| Formula | Symmetry | System | Functional | Remark | Result |
|---|---|---|---|---|---|
| Si-site Sb at the symmetric tilt grain boundary with (114) boundary plane and [1-10] tilt axis in C11b MoSi2 | - | solute swapped for a Si atom 0.7 Å from the plane of the boundary, one per 0.81 nm² of boundary area | r2SCAN meta-GGA | not checked against measurements | segregation energy from a substitutional site in bulk MoSi2 (negative if bound) 0.05 eV |
| the reaction NH* + O* → OH* + N* on Al-terminated Ni2Al3(10-11) | - | - | RPBE//rev-vdW-DF2 | not checked against measurements | reaction energy (each species adsorbed separately) 0.22 eV |
| low-density amorphous SiO2 | - | one NO molecule, at the migration bottleneck of one glass model, centred 3.23 Å from the nearest atom before gas insertion, tightest contact 3.22 Å from guest N to host O | r2SCAN+rVV10 | not checked against measurements; the glass is a bond-switching model; the search can miss sites where the gas takes an electron or reacts; the top is approximate, as no saddle converged | barrier to permeation (highest point of the easiest path through the glass, relative to the free gas) -0.20 eV; barrier to diffusion (highest point of the easiest path through the glass, relative to the lowest site) 0.09 eV; zero-point correction to the barrier to permeation 0.01 eV |
| ordered GeSe0.25S0.75 | P-1 | platinum-on-germanium substitution (Pt_Ge), ordered alloy, Wyckoff position 2i with 2 S and 1 Se neighbors at an average distance of 2.48 Å | r2SCAN+rVV10 | - | distance from the Pt atom to its nearest neighbour, Ge (charge -4) 2.36 Å; displacement of the Pt atom from the lattice site (charge -4) 0.22 Å |
| CH2CH2CO* + O* → CHCH2CO* + OH* on Ir(100) | - | - | RPBE//rev-vdW-DF2 | not checked against measurements | reaction energy (each species adsorbed separately) -0.31 eV |
| 4H-SiC | P63mc | sulfur-on-silicon substitution (S_Si), 4H polytype, charge +2, C3v symmetry, local vibrational mode: the highest of 3, mostly of atoms other than the defect's S, in a phonon gap | r2SCAN meta-GGA | - | share of the mode's kinetic energy (on a C 1.80 Å from the defect's S, the highest in share of 4 such) 0.39; share of the mode's kinetic energy (on a C 1.80 Å from the defect's S, the 2nd highest in share of 4 such) 0.11; share of the mode's kinetic energy (on a C 1.80 Å from the defect's S, the 3rd highest in share of 4 such) 0.08; share of the mode's kinetic energy (on a C 1.80 Å from the defect's S, the 4th highest in share of 4 such) 0.06 |
| RuOF4(g) + (CH3)2NNH2(g) → RuO(CH3N(CH3)NH)F3(g) + HF(g) | - | - | ωB97M-V//ωB97X-D3(BJ) | this method missed its lab check on transition metals' reaction enthalpies; spin-contaminated | reaction enthalpy at 298 K -152.3 kJ/mol; Gibbs energy of reaction at 100 °C and 1 bar -149.0 kJ/mol; Gibbs energy of reaction at 200 °C and 1 bar -147.9 kJ/mol; Gibbs energy of reaction at 300 °C and 1 bar -146.9 kJ/mol; Gibbs energy of reaction at 400 °C and 1 bar -146.0 kJ/mol |
| IrSi | Pnma | dissolved Ag, rich limits set by the pure elements or spontaneous vacancies, ignoring other compounds | RPBE on r2SCAN geometries | the same calculation in r2SCAN missed its lab check | equilibrium activation energy of diffusion by Si vacancies, from its most stable site (Ir-rich) 3.07 eV; equilibrium activation energy of diffusion by Si vacancies, from its most stable site (Si-rich) 7.05 eV |
| amorphous In-Zn oxide (In:Zn = 1:5) | - | O atom (bonded to 4 Zn; 3.44 Å from the defect) at an O vacancy (charge 0; the missing O was bonded to 1 In and 3 Zn; nearest metals In at 2.1 Å, Zn at 2.2 Å, Zn at 2.5 Å, Zn at 2.7 Å and Zn at 3.1 Å) | HSE06 on r2SCAN geometries | such values missed their lab check; a learned potential made the glass; it may ionize in a larger cell | quadrupole coupling C_Q of ¹⁷O 1.54 MHz |
| amorphous In-Ga oxide (In:Ga = 1:5) | - | Ga atom (bonded to 5 O at 1.87 to 1.98 Å), defect-free, quenched sample 3 | HSE06 on r2SCAN geometries | such values missed their lab check; a learned potential made the glass; the sign means little, as η is near 1 | quadrupole coupling C_Q of ⁷¹Ga 15.5 MHz |
| SiH2(ads) → SiH(ads) + H(ads) on the Pt(111) surface | - | - | rev-vdW-DF2 | not checked against measurements | reaction energy (each species adsorbed separately) -0.90 eV |
| bare GaAs (110) substrate | - | surface Ga atom (bonded to 3 As, and to O of the adsorbate; 0.3 Å below the adsorbate-free surface's top heavy atom) beside intact adsorbed AlMe2(OiPr), θ = 0.74 nm⁻² | PBEsol ΔSCF on r2SCAN+rVV10 geometries | its lab check passed, but had no case like this; its calibration, in a metal, may not carry over | core-level Ga 2p3/2 binding energy (from the vacuum level of the adsorbate-free surface, calibrated to one measured line) 1121.68 eV |
| CaF2 | Fm-3m | fluorine vacancy defect (Vac_F), net magnetization 0 μB (q = +1), 1 μB (q = 0) | HSE06 + one-dimensional multiphonon theory | from an extrapolated curve; near or past the s-wave limit, so it only shows fast capture; such values missed their lab check badly, and real capture can be far faster | direct multiphonon capture cross-section at 300 K (electron capture at charge +1) 2.9e-12 cm²; direct multiphonon capture cross-section at 150 K (electron capture at charge +1) 6.7e-12 cm²; direct multiphonon capture cross-section at 450 K (electron capture at charge +1) 1.7e-12 cm²; direct multiphonon capture coefficient at 300 K (electron capture at charge +1) 4.5e-05 cm³/s; activation energy of the capture cross-section near 300 K (electron capture at charge +1) -0.03 eV |
| Ti2CN | I41/amd | Ni migration by the interstitial mechanism, an ordered alloy | PBEsol on r2SCAN geometries | not checked against measurements | migration barrier (along [100]) 1.32 eV; migration barrier (in all three dimensions) 1.52 eV; solution energy at the highest saddle (against bulk Ni) 6.56 eV |
| ZnGaInO4 | P2/m | osmium-on-gallium substitution (Os_Ga), Ga and Zn ordered in rows, charge 0, spin 3/2, about Cs symmetry, nucleus: O with 2 Ga at 1.87 to 2.14 Å and 2 Zn at 1.98 Å, 3.63 Å from the atom with the most spin | DD-PBE0 on HSE06 geometries | - | isotropic ¹⁷O hyperfine coupling a -6.63 MHz; axial ¹⁷O hyperfine coupling b (A∥ = a + 2b) -0.83 MHz; quadrupole coupling eQVzz/h of ¹⁷O -2.47 MHz; net spin on the atom (in its Voronoi cell) 0.017 electrons |
| fluorinated (111) surface of cubic bixbyite In2O3 with 3.4 bridging F atoms per nm² | - | surface O atom (bonded to H and 3 In; 0.9 Å below the adsorbate-free surface's top heavy atom) beside reacted hexafluoroacetylacetone (enol) (split into C5HF6O2 (on In) and H (on O)), θ = 0.56 nm⁻² | PBEsol ΔSCF on r2SCAN+rVV10 geometries | its lab check passed, but had no case like this; other products may be lower | core-level O 1s binding energy (from the vacuum level of the adsorbate-free surface, calibrated to one measured line) 537.82 eV; core-level O 1s binding-energy shift (relative to the substrate's own line) 2.24 eV |
| monolayer GeSe in the SnS structure | - | -4% equibiaxial strain, relaxation seeded with a polar structure | r2SCAN meta-GGA | not checked against measurements; the polarization's branch is taken from another method; another form is lower than the polar one | in-plane 2D polarization 539 pC/m; effective charge of a metal atom over its polar displacement 5.2 e |
| dissociation step *COH → *OH + *C on the (110) facet of RuAl terminated by both Al and Ru | - | - | harmonic transition-state theory on optB88-vdW//rev-vdW-DF2 | the same calculation in rev-vdW-DF2 missed its lab check on barriers | log10 of the forward rate constant in s⁻¹ (200 °C) 4.5; log10 of the forward rate constant in s⁻¹ (300 °C) 5.9; log10 of the forward rate constant in s⁻¹ (400 °C) 6.9; log10 of the backward rate constant in s⁻¹ (300 °C, per site at unit coverages) 0.6 |
| intermediate in the aqueous cleavage of the Si-O bond of Si(CH3)(OH)2-OSi(OH)3 (a cluster model of a low-k organosilicate) by F⁻ with NH4⁺ | - | 3 further explicit waters, etchant at 1 mol/L, its parts already together, associative path; at this point: adduct | B3LYP-D4/C-PCM | - | Si-O distance (bond to the leaving group) 1.733 Å; Si-F distance (new bond) 1.792 Å; angle between the new bond and the bond to the leaving group 174 degrees |
| a-GaZnO (Ga:Zn = 1:2) | - | O atom (bonded to 1 Ga and 2 Zn at 1.84 to 1.89 Å), defect-free, melt-quenched sample 7 | HSE06 on r2SCAN geometries | such values missed their lab check; a learned potential made the glass | quadrupole coupling C_Q of ¹⁷O 4.75 MHz |
| the gas-phase protolysis WBr5 + CH3CH2OH → W(CH3CH2O)Br4 + HBr | - | - | ωB97X-D3(BJ) | - | W-Br distance (reacting bond in the first reactant) 2.39 Å; W-Br Mayer bond order (reacting bond in the first reactant) 1.20; Hirshfeld charge on the W in the first reactant 0.39 e; H-O distance (reacting bond in the second reactant) 0.96 Å; H-O Mayer bond order (reacting bond in the second reactant) 0.98 |
| product complex of the vapor-phase ligand redistribution NiCl2 + In(CH3)3 → Ni(CH3)Cl + In(CH3)2Cl | - | triplet electronic state | ωB97X-D3(BJ) | - | entropy at 298 K and 1 bar relative to the separated reactants -157.0 J/(mol K); Cl-In distance (additional bond between the two reactants) 2.57 Å; Cl-In Mayer bond order (additional bond between the two reactants) 0.42; total Hirshfeld charge on the first reactant's atoms -0.10 e; net spin population on the first reactant's atoms 1.78 |
| amorphous In-Ga-Zn oxide (In:Ga:Zn = 1:4:1) | - | O atom (bonded to 1 In, 1 Ga and 1 Zn; 2.74 Å from the defect) at interstitial H (charge -1; as H on metal; nearest metals Zn at 1.7 Å, Zn at 1.7 Å, Ga at 2.6 Å, Ga at 3.1 Å and In at 3.3 Å) | r2SCAN meta-GGA | such values missed their lab check; a learned potential made the glass; usually not the lowest form at this charge | quadrupole coupling C_Q of ¹⁷O 5.35 MHz; field-gradient asymmetry η 0.74 |
| gaseous CrCp(NH2) | - | name: amido(cyclopentadienyl)chromium | ωB97M-V without VV10//ωB97X-D3(BJ) | not checked against measurements | mean static electronic polarizability 14.0 Å³ |